First-principles data

formula & symmetry & functional & remark & vt (polycrystal) [km/s] & elastic Debye temperature θD [K] \\
\hline
Pb4AgZn3Ba4 & No. 44 & SevenNet-l3i5 (machine-learned potential) & - & 1.338 & 137.3 \\
PdNi4Ru & No. 123 & GGA-PBEsol & - & 3.150 & 462.9 \\
Cd2MnNbO6 & C2 & GGA-PBEsol & not the ground state & 3.177 & 468.2 \\
Hf3TiZn & Cmcm & PET-MAD-S 1.6 (machine-learned potential) & - & 1.730 & 214.3 \\
Pt2K2RbCsTe4 & No. 5 & HSE & - & 1.263 & 128.4 \\
HfTiNi8 & P4/m & SevenNet-l3i5 (machine-learned potential) & - & 2.475 & 362.3 \\
Cd2Zn3Hg3S2Te6 & C2 & SevenNet-0 (machine-learned potential) & - & 1.347 & 143.5 \\
Cd2Ag3CuSi2Te8 & No. 5 & PET-OMat-S (machine-learned potential) & - & 1.663 & 176.0 \\